DFT results

Formula & Symmetry & Functional & Result \\
\hline
Er$_{2}$Cu(SO$_{4}$)$_{2}$(TeO$_{3}$)$_{2}$ & P$\bar{1}$ & r2SCAN+U & field gradient Vzz (Cu) -18.6 ×10²¹ V/m²; field gradient's asymmetry (Cu) 0.46; quadrupole coupling size (Cu) 99.0 MHz; highest NQR line (Cu) 51.2 MHz; field gradient Vzz (Te) -49.5 ×10²¹ V/m²; field gradient's asymmetry (Te) 0.19 \\
Cu$_{4}$Au$_{5}$Al & P4/mmm & r2SCAN meta-GGA & field gradient Vzz (Al) -0.55 ×10²¹ V/m²; field gradient's asymmetry (Al) 0.00; quadrupole coupling size (Al) 1.94 MHz; highest NQR line (Al) 0.582 MHz \\
C12H10Br2CdN4S2 & C2/c & r2SCAN+rVV10 & field gradient Vzz (Br) -12.2 ×10²¹ V/m²; field gradient's asymmetry (Br) 0.33; quadrupole coupling size (Br) 91.1 MHz; highest NQR line (Br) 46.4 MHz \\
CsEuSiS4 & P212121 & r2SCAN+rVV10 & field gradient Vzz (Cs) 6.50 ×10²¹ V/m²; field gradient's asymmetry (Cs) 0.34; quadrupole coupling size (Cs) 0.539 MHz; highest NQR line (Cs) 0.114 MHz; field gradient Vzz (Si) -0.92 ×10²¹ V/m²; field gradient's asymmetry (Si) 0.49 \\